Calculated properties

Compound & Symmetry & Case & Theory & Density of states within about 0.4 eV of the Fermi level [states/eV per atom] \\
\hline
CrHfAs & P31m & Mo dopant on a Cr site ($\mathrm{Mo_{Cr}}$), 1-in-9 replacement & AM05 & 0.720 \\